Tl6UO12 in R-3, temperature: 300 by Boltzmann equation in r2SCAN -> mean lattice thermal conductivity at 300 K by the Boltzmann equation in r2SCAN 2.42 W/(m K), lattice thermal conductivity in its worst direction at 300 K by the Boltzmann equation in r2SCAN 2.22 W/(m K), ratio of the best direction's lattice thermal conductivity to the worst's at 300 K by the Boltzmann equation in r2SCAN 1.27
NbSeCl in P63mc, temperature: 300 by Boltzmann equation in r2SCAN+D4 -> mean lattice thermal conductivity at 300 K by the Boltzmann equation in r2SCAN 28.56 W/(m K), lattice thermal conductivity in its worst direction at 300 K by the Boltzmann equation in r2SCAN 1.68 W/(m K), share of the lattice thermal conductivity that is tunnelling between modes at 300 K by the Boltzmann equation in r2SCAN 0.0 %
SnSeS in P-3m1, temperature: 300 by Boltzmann equation in r2SCAN+rVV10 -> mean lattice thermal conductivity at 300 K by the Boltzmann equation in r2SCAN 7.47 W/(m K), lattice thermal conductivity in its worst direction at 300 K by the Boltzmann equation in r2SCAN 0.69 W/(m K), ratio of the lattice thermal conductivity in r2SCAN with dispersion forces at 300 K in the best direction to that in the worst 15.8, mean width of the phonons, as a share of their frequency, in r2SCAN with dispersion forces at 300 K 1.9 %, share of the lattice thermal conductivity that is tunnelling between modes at 300 K by the Boltzmann equation in r2SCAN 2 %
rutile magnesium difluoride in P42/mnm, temperature: 300 by Boltzmann equation in r2SCAN -> mean lattice thermal conductivity at 300 K by the Boltzmann equation in r2SCAN 22.32 W/(m K); vs experiment: thermal conductivity = 0.151 W/(cm K) (293 K)
Rb2SnAs2 in Ibam, temperature: 300 by Boltzmann equation in r2SCAN+rVV10 -> mean lattice thermal conductivity at 300 K by the Boltzmann equation in r2SCAN 0.88 W/(m K), lattice thermal conductivity in its worst direction at 300 K by the Boltzmann equation in r2SCAN 0.58 W/(m K), ratio of the best direction's lattice thermal conductivity to the worst's at 300 K by the Boltzmann equation in r2SCAN 2.35
Cd3UO6 in P21/c, temperature: 300 by Boltzmann equation in r2SCAN -> mean lattice thermal conductivity at 300 K by the Boltzmann equation in r2SCAN 1.59 W/(m K)
KBeB3N4 in Pmm2, temperature: 300 by Boltzmann equation in r2SCAN -> mean lattice thermal conductivity at 300 K by the Boltzmann equation in r2SCAN 20.99 W/(m K), lattice thermal conductivity in r2SCAN at 300 K in the worst direction 2.38 W/(m K), ratio of the lattice thermal conductivity in r2SCAN at 300 K in the best direction to that in the worst 12.9, mean width of the phonons, as a share of their frequency, in r2SCAN at 300 K 3.9 %, share of the lattice thermal conductivity that is tunnelling between modes at 300 K by the Boltzmann equation in r2SCAN 1 %
CoSc7Cl12 in R-3 by Boltzmann equation in r2SCAN -> mean lattice thermal conductivity at 300 K by the Boltzmann equation in r2SCAN 1.67 W/(m K)
Ca3Ir(CN)3 in P63/m, temperature: 300 by Boltzmann equation in r2SCAN -> mean lattice thermal conductivity at 300 K by the Boltzmann equation in r2SCAN 2.25 W/(m K)
PtSiSb in P21/c, temperature: 300 by Boltzmann equation in r2SCAN -> mean lattice thermal conductivity at 300 K by the Boltzmann equation in r2SCAN 20.48 W/(m K), share of the lattice thermal conductivity that is tunnelling between modes at 300 K by the Boltzmann equation in r2SCAN 0.0 %
Ba2La2ZnW2O12 in R-3 by Boltzmann equation in r2SCAN -> mean lattice thermal conductivity at 300 K by the Boltzmann equation in r2SCAN 2.27 W/(m K)
CuIn2S3Cl in R-3m by Boltzmann equation in r2SCAN -> mean lattice thermal conductivity at 300 K by the Boltzmann equation in r2SCAN 3.12 W/(m K)